{"formula": "V_O filled by one H in amorphous In-Zn-O, In:Zn = 5:1", "case": "site-averaged", "xc": "HSE06 + transition-state theory with r2SCAN prefactors", "remark": "a learned potential made the glass; not checked against measurements; in r2SCAN it would probably ionise first at some sites", "log10 hopping rate [s⁻¹], metal-bound H to OH, lowest-E_a hop, charge state +1, 100 °C": -1.3, "log10 hopping rate [s⁻¹], metal-bound H to OH, lowest-E_a hop, charge state +1, 250 °C": 2.8, "log10 hopping rate [s⁻¹], metal-bound H to OH, lowest-E_a hop, charge state +1, 400 °C": 5.1}
{"formula": "an O vacancy holding one H in amorphous Ga-Zn oxide (Ga:Zn = 1:5)", "case": "mean over sites", "xc": "HSE06 + transition-state theory with r2SCAN prefactors", "remark": "a learned potential made the glass; not checked against measurements", "log10 hopping rate [s⁻¹], metal-bound H to OH, lowest-E_a hop, charge state +1, 100 °C": -3.9, "log10 hopping rate [s⁻¹], metal-bound H to OH, lowest-E_a hop, charge state +1, 250 °C": 1.0, "log10 hopping rate [s⁻¹], metal-bound H to OH, lowest-E_a hop, charge state +1, 400 °C": 3.7}
{"formula": "substitutional hydrogen on an oxygen site, H_O, in amorphous indium gallium zinc oxide (In:Ga:Zn = 1:3:6)", "case": "site-averaged", "xc": "HSE06 + transition-state theory with r2SCAN prefactors", "remark": "a learned potential made the glass; not checked against measurements", "log10 hopping rate [s⁻¹], metal-bound H to OH, lowest-E_a hop, charge state +1, 100 °C": -2.8, "log10 hopping rate [s⁻¹], metal-bound H to OH, lowest-E_a hop, charge state +1, 250 °C": 1.7, "log10 hopping rate [s⁻¹], metal-bound H to OH, lowest-E_a hop, charge state +1, 400 °C": 4.2}
{"formula": "two H sitting in one O vacancy of amorphous In-Ga-Zn oxide having In:Ga:Zn = 2:1:1", "case": "site-averaged", "xc": "HSE06 + transition-state theory with r2SCAN prefactors", "remark": "a learned potential made the glass; not checked against measurements; a larger cell would probably lower r2SCAN's barrier at some sites", "log₁₀(k/s⁻¹), 2 M–H → H2 via the lowest barrier, charge state 0, 100 °C": -4.3, "log₁₀(k/s⁻¹), 2 M–H → H2 via the lowest barrier, charge state 0, 250 °C": 0.8, "log₁₀(k/s⁻¹), 2 M–H → H2 via the lowest barrier, charge state 0, 400 °C": 3.7}
{"formula": "2H-filled V_O in a-InGaZnO4 (cooled at 270 K/ps)", "case": "site-averaged", "xc": "HSE06 (relaxed in HSE06) + transition-state theory with r2SCAN prefactors", "remark": "a learned potential made the glass; not checked against measurements", "log10 rate constant (s⁻¹) at 100 °C for M–H → M′–H transfer over the lowest barrier, q = 0": 0.6, "log10 rate constant (s⁻¹) at 250 °C for M–H → M′–H transfer over the lowest barrier, q = 0": 4.1, "log10 rate constant (s⁻¹) at 400 °C for M–H → M′–H transfer over the lowest barrier, q = 0": 6.0}
{"formula": "hydrogen interstitial defect in amorphous In-Ga-Zn oxide of metal composition In:Ga:Zn = 2:2:1", "case": "site-averaged", "xc": "HSE06 (relaxed in HSE06) + transition-state theory with r2SCAN prefactors", "remark": "a learned potential made the glass; not checked against measurements; in r2SCAN it would probably ionise first at some sites", "log10 rate constant (s⁻¹) at 100 °C for M–H → M′–H transfer over the lowest barrier, q = -1": 4.4, "log10 rate constant (s⁻¹) at 250 °C for M–H → M′–H transfer over the lowest barrier, q = -1": 6.8, "log10 rate constant (s⁻¹) at 400 °C for M–H → M′–H transfer over the lowest barrier, q = -1": 8.2}
{"formula": "two H sitting in one O vacancy of amorphous In-Ga-Zn oxide having In:Ga:Zn = 3:2:1", "case": "site-averaged", "xc": "HSE06 + transition-state theory with r2SCAN prefactors", "remark": "a learned potential made the glass; not checked against measurements; in r2SCAN it would probably ionise first at some sites; a larger cell would probably lower r2SCAN's barrier at some sites", "log₁₀(k/s⁻¹), 2 M–H → H2 via the lowest barrier, charge state 0, 100 °C": -4.6, "log₁₀(k/s⁻¹), 2 M–H → H2 via the lowest barrier, charge state 0, 250 °C": 0.4, "log₁₀(k/s⁻¹), 2 M–H → H2 via the lowest barrier, charge state 0, 400 °C": 3.2}
{"formula": "two H sitting in one O vacancy of amorphous In-Ga-Zn oxide having In:Ga:Zn = 5:1:6", "case": "site-averaged", "xc": "HSE06 (relaxed in HSE06) + transition-state theory with r2SCAN prefactors", "remark": "a learned potential made the glass; not checked against measurements; a larger cell would probably lower r2SCAN's barrier at some sites", "log10 of the lowest-barrier hop rate per second, two H on metals → one H on metal + hydroxyl, charge 0, 100 °C": -3.1, "log10 of the lowest-barrier hop rate per second, two H on metals → one H on metal + hydroxyl, charge 0, 250 °C": 1.6, "log10 of the lowest-barrier hop rate per second, two H on metals → one H on metal + hydroxyl, charge 0, 400 °C": 4.3}
{"formula": "an O vacancy holding two H in amorphous In-Ga-Zn oxide (In:Ga:Zn = 3:1:2)", "case": "mean over sites", "xc": "HSE06 (relaxed in HSE06) + transition-state theory with r2SCAN prefactors", "remark": "a learned potential made the glass; not checked against measurements; in r2SCAN it would probably ionise first at some sites; a larger cell would probably lower r2SCAN's barrier at some sites", "log10 of the lowest-barrier hop rate per second, two H on metals → one H on metal + hydroxyl, charge 0, 100 °C": -1.6, "log10 of the lowest-barrier hop rate per second, two H on metals → one H on metal + hydroxyl, charge 0, 250 °C": 2.5, "log10 of the lowest-barrier hop rate per second, two H on metals → one H on metal + hydroxyl, charge 0, 400 °C": 4.9}
{"formula": "hydrogen interstitial defect in amorphous In-Ga-Zn oxide of metal composition In:Ga:Zn = 1:2:1", "case": "site-averaged", "xc": "HSE06 + transition-state theory with r2SCAN prefactors", "remark": "a learned potential made the glass; not checked against measurements", "log₁₀ Γ (Γ in s⁻¹), minimum-barrier O-to-O proton hop, charge +1, T = 100 °C": 3.4, "log₁₀ Γ (Γ in s⁻¹), minimum-barrier O-to-O proton hop, charge +1, T = 250 °C": 6.1, "log₁₀ Γ (Γ in s⁻¹), minimum-barrier O-to-O proton hop, charge +1, T = 400 °C": 7.5}
{"formula": "hydrogen interstitial defect in amorphous In-Ga-Zn oxide of metal composition In:Ga:Zn = 1:4:1", "case": "site-averaged", "xc": "HSE06 + transition-state theory with r2SCAN prefactors", "remark": "a learned potential made the glass; not checked against measurements", "log₁₀ Γ (Γ in s⁻¹), minimum-barrier O-to-O proton hop, charge +1, T = 100 °C": 4.8, "log₁₀ Γ (Γ in s⁻¹), minimum-barrier O-to-O proton hop, charge +1, T = 250 °C": 7.1, "log₁₀ Γ (Γ in s⁻¹), minimum-barrier O-to-O proton hop, charge +1, T = 400 °C": 8.4}
{"formula": "interstitial H2 in amorphous InGaZnO_x (In:Ga:Zn = 5:1:3)", "case": "mean of void-adjacent sites", "xc": "HSE06 (relaxed in HSE06) + transition-state theory with r2SCAN prefactors", "remark": "a learned potential made the glass; not checked against measurements", "decimal logarithm of the per-second rate of the lowest-barrier step from H2 to a metal-bonded H plus a hydroxyl group at 100 °C, charge 0": 7.4, "decimal logarithm of the per-second rate of the lowest-barrier step from H2 to a metal-bonded H plus a hydroxyl group at 250 °C, charge 0": 8.8, "decimal logarithm of the per-second rate of the lowest-barrier step from H2 to a metal-bonded H plus a hydroxyl group at 400 °C, charge 0": 9.5}
{"formula": "two H sitting in one O vacancy of amorphous In-Ga-Zn oxide having In:Ga:Zn = 1:3:2", "case": "site-averaged", "xc": "HSE06 + transition-state theory with r2SCAN prefactors", "remark": "a learned potential made the glass; not checked against measurements", "log10 of the lowest-barrier hop rate per second, two H on metals → one H on metal + hydroxyl, charge 0, 100 °C": -4.7, "log10 of the lowest-barrier hop rate per second, two H on metals → one H on metal + hydroxyl, charge 0, 250 °C": 0.5, "log10 of the lowest-barrier hop rate per second, two H on metals → one H on metal + hydroxyl, charge 0, 400 °C": 3.5}
{"formula": "an O vacancy holding one H in amorphous In-Ga-Zn oxide (In:Ga:Zn = 2:1:3)", "case": "mean over sites", "xc": "DD-PBE0 + transition-state theory with r2SCAN prefactors", "remark": "a learned potential made the glass; not checked against measurements; in r2SCAN it would probably ionise first at some sites", "log10 rate constant (s⁻¹) at 100 °C for M–H → M′–H transfer over the lowest barrier, q = +1": -10.5, "log10 rate constant (s⁻¹) at 250 °C for M–H → M′–H transfer over the lowest barrier, q = +1": -3.7, "log10 rate constant (s⁻¹) at 400 °C for M–H → M′–H transfer over the lowest barrier, q = +1": 0.1}
{"formula": "two H sitting in one O vacancy of amorphous In-Ga-Zn oxide having In:Ga:Zn = 1:1:4", "case": "site-averaged", "xc": "HSE06 + transition-state theory with r2SCAN prefactors", "remark": "a learned potential made the glass; not checked against measurements; a larger cell would probably lower r2SCAN's barrier at some sites", "log₁₀(k/s⁻¹), 2 M–H → H2 via the lowest barrier, charge state 0, 100 °C": -7.9, "log₁₀(k/s⁻¹), 2 M–H → H2 via the lowest barrier, charge state 0, 250 °C": -1.8, "log₁₀(k/s⁻¹), 2 M–H → H2 via the lowest barrier, charge state 0, 400 °C": 1.6}
{"formula": "one H trapped in an O vacancy in amorphous Ga2O3", "case": "site-averaged", "xc": "DD-PBE0 + transition-state theory with r2SCAN prefactors", "remark": "a learned potential made the glass; not checked against measurements", "log10 rate constant (s⁻¹) at 100 °C for M–H → M′–H transfer over the lowest barrier, q = +1": -8.8, "log10 rate constant (s⁻¹) at 250 °C for M–H → M′–H transfer over the lowest barrier, q = +1": -2.4, "log10 rate constant (s⁻¹) at 400 °C for M–H → M′–H transfer over the lowest barrier, q = +1": 1.1}